Computed values

[DD-r2SCAN] 4H-SiC (P63mc), B on Si's site next to Mg on Si's site, in its lowest form at each charge (remark: the spin is unsure; not checked against measurements): E(−/2−) - E_VBM = 1.28 eV, dε(-1/-2)/dP, referenced to the VBM = 3 meV/GPa, pressure coefficient of the (-1/-2) transition level relative to the conduction band, as depth below the CBM = 0 meV/GPa
[r2SCAN] monoclinic HfO2 (P21/c), Sr on Hf's site next to interstitial F, charge -3 (remark: such values missed their lab check): initial-state chemical shift of the oxygen 1s binding energy for one atom 2.1 Å from the centre of the defect, referenced to the perfect lattice = -1.45 eV, initial-state chemical shift of the oxygen 1s binding energy for one atom 2.2 Å from the centre of the defect, referenced to the perfect lattice = -1.31 eV, initial-state chemical shift of the oxygen 1s binding energy for one atom 2.7 Å from the centre of the defect, referenced to the perfect lattice = -0.93 eV, initial-state chemical shift of the oxygen 1s binding energy for one atom 2.8 Å from the centre of the defect, referenced to the perfect lattice = -1.06 eV, initial-state chemical shift of the oxygen 1s binding energy for one atom 2.9 Å from the centre of the defect, referenced to the perfect lattice = -0.69 eV, initial-state O 1s core-level binding-energy shift relative to the perfect crystal (single atom 3.0 Å from the defect center, lower value of the 2 inequivalent sites at that distance) = -0.61 eV
[r2SCAN] amorphous In-Ga-Zn oxide (In:Ga:Zn = 10:1:1), O atom (bonded to 4 In; to 3 In without the defect; 3.78 Å from the defect) at interstitial H (charge +1; as a hydroxyl; nearest metals In at 2.6 Å, In at 2.6 Å, Zn at 2.7 Å, In at 2.8 Å and In at 3.3 Å) (remark: not checked against measurements; a learned potential made the glass; without the cell's charged background, about 0.2 eV higher per unit of positive charge; with the core hole its sign may differ): O 1s XPS binding energy shift (initial-state approximation) referenced to the mean of all O sites in the defect-free film = -0.06 eV, initial-state O 1s core-level shift (CLS) from the same atom's binding energy in the pristine structure = 0.20 eV
[HSE06] H interstitial at Si3N4/polar GaN interfaces, depth 3.7 Å in GaN from interface 1 between Ga-face (0001) GaN and Si3N4, coordinated by 1 N at q = +1, by 2 Ga at q = -1 (remark: one site in one model; one charge is only metastable; the H stays a proton, with its electrons on the stack's own atoms; this method missed its lab check): thermodynamic charge-state transition energy (+1/0) from the valence band top of GaN = 3.27 eV, trap depth below the GaN conduction band edge, +1/0 transition = -0.06 eV, (+1/0) charge transition level above the VBM of amorphous Si3N4 = 2.71 eV, trap depth below the conduction band of amorphous Si3N4, +1/0 transition = 1.73 eV
[TASK on r2SCAN geometries] α-Ga2O3 (R-3c) with Si on 3.12% of the Ga sites (1.3×10²¹ cm⁻³), periodic array of neutral dopants, at the undoped r2SCAN lattice, no spin-orbit coupling (remark: not checked against measurements): E_F − E_C = 1.201 eV
[ωB97M-V//r2SCAN+rVV10] Mo(CO)6 on GaN(0001) with the top Ga atoms 75% OH- and 25% H2O-covered, intact molecule, surface coverage 0.95 nm^-2 (remark: not checked against measurements; the slab has an unscreened polarization field; the surface is metastable, as it has a lower form): adsorption energy E_ads (negative = exothermic) = -0.44 eV
[r2SCAN] amorphous InGaZnO4 with a low mass density of 5.24 g cm⁻³, O vacancy holding one H (charge 0; as H on metal; the missing O was bonded to 2 In and 2 Zn; nearest metals Zn at 1.8 Å, Zn at 2.0 Å, Ga at 3.3 Å, In at 3.3 Å and In at 3.4 Å) (remark: not checked against measurements; a learned potential made the glass; it may ionize in a larger cell; this form is never the stable one in HSE06): rms EPR linewidth ΔB_rms (whole pattern, In, Ga and H hyperfine structure) = 533.3 mT, standard deviation σ of the entire In, Ga and H hyperfine pattern in ESR after removing the nucleus with the largest contribution = 23.6 mT, spin participation number divided by the number of atoms in the cell (N ≈ 170) = 0.033
[rev-vdW-DF2] transition state for diffusion of O into the Si/Ti-terminated C54-TiSi2(131) surface, axes a < b < c, the most weakly bound atom of an adsorbed layer of 5.4 O atoms/nm² (4 per cell), with the others left on the surface, between its most stable site on the surface and that up to 2.15 Å deep (remark: the saddle leads to a state with another adatom moved): lower frequency of the two O modes orthogonal to the reaction coordinate in a rigid host = 367 cm-1, ν_⊥(O) (higher of two modes perpendicular to the path, fixed host) = 584 cm-1
[r2SCAN+rVV10//rev-vdW-DF2] cyclo[C(CHCH3)CHCHCHCH] adsorbed on Ir(111) precovered with 3.9 N per nm², periodic surface cell of 1.03 square nanometres (remark: the same calculation in rev-vdW-DF2 missed its lab check on clean surfaces): E_ads (negative if bound) = -3.66 eV, ΔE_ads relative to the clean surface (positive = weaker adsorption) = 0.60 eV
[r2SCAN] an extra Nb atom in amorphous Si3N4, charge +1, Fermi level at mid-gap, mean over cells' lowest sites (remark: not checked against measurements; a learned potential made the glass; the guest binds to a flaw of the glass in some cells): E_sol (ref. bulk Nb) = 1.23 eV, E_sol (ref. free Nb atom) = -5.19 eV
[PBEsol] (Li, B) co-doped layered hexagonal ZnO with 8.33% Li and 8.33% B on the cation sites, layers held flat, cell and ions relaxed to zero stress, single Zn40Li4B4O48 SQS cell (remark: not checked against measurements): cell parameter a = 3.347 Å, c = 4.525 Å
[optB86b-vdW on r2SCAN geometries] TiRu (Pm-3m, cubic), vacancy-mediated chromium diffusion, substitutional on the Ru site, paired with V_Ru (remark: not checked against measurements): binding energy of the solute–vacancy pair (positive values mean binding) = -0.08 eV
[r2SCAN molecular dynamics] amorphous SiO2 with 1.4 free OH per nm², one impact of a neutral 25 eV Kr atom, incident along the normal, aimed at a point 0.1 Å from the highest Si atom, on a line that passes 1.28 Å from O at the top and 1.96 Å from H 0.1 Å above the top, slab at 0 K (remark: not checked against measurements; one trajectory, not a mean; a learned potential made the glass): number of the slab's bonds left broken between the atoms that remain, after relaxing = 3, number of new bonds in the slab between the atoms that remain, after relaxing = 4
[r2SCAN-D4//ωB97X-D3(BJ)] gas-phase dissociative electron attachment e⁻ + CoH(iPr-amd) → Co(iPr-amd) + H⁻, iPr-amd: N,N'-diisopropylacetamidinato (remark: not checked against measurements): thermochemical threshold E_th(0 K) = 2.35 eV
[harmonic transition-state theory on RPBE//rev-vdW-DF2] the reaction BHOC(CH3)(CHC(CH3)(O))* → BOC(CH3)(CHC(CH3)(O))* + H* on Rh(100) (remark: a bond is so stretched that an adsorbate may be little more than its pieces): log₁₀ of the forward rate constant k_f (s⁻¹) at 200 °C = 13.0, log₁₀ of the forward rate constant k_f (s⁻¹) at 300 °C = 13.1, log₁₀ of the forward rate constant k_f (s⁻¹) at 400 °C = 13.1
[r2SCAN with HSE06 band edges + a polaron self-interaction correction] Al7GaN8 (Cm, monoclinic), Sr_Al defect, alloy with ordered site occupancy, 2a crystallographic site with 4 adjacent nitrogen atoms, 1.90 Å away on average (remark: the host's gap may be too narrow; this method missed its lab check): E(0/−) - E_VBM = 1.70 eV, E_CBM - E(0/−) = 3.53 eV